Formula	Functional	Remark	Work of cleaving the perfect crystal on the boundary's planes [J/m²]
(11-25) symmetric tilt boundary about the [1-100] axis in hexagonal close-packed Ti	r²SCAN	not checked against measurements	4.34
Σ3 [1-10] asymmetric tilt grain boundary with (55-7)/(-1-13) boundary planes in fcc Al	r²SCAN	not checked against measurements	2.09
Σ17 (410)[001] symmetric tilt grain boundary in rutile SnO2	r²SCAN	not checked against measurements	4.64
Σ83 (992)[1-10] symmetric tilt grain boundary in bcc Ta	r²SCAN	not checked against measurements	5.48
Σ99 (771)[1-10] symmetric tilt grain boundary in diamond-cubic Si	r²SCAN	not checked against measurements	3.48
(331)[1-10] symmetric tilt boundary (Σ19) in a bcc niobium bicrystal	r²SCAN	not checked against measurements	4.87
Σ7 (111) twist grain boundary in fluorite CoSi2	r²SCAN	not checked against measurements	3.34
the Σ99 (557)[1-10] symmetric tilt grain boundary in diamond-cubic C	r²SCAN	not checked against measurements	10.59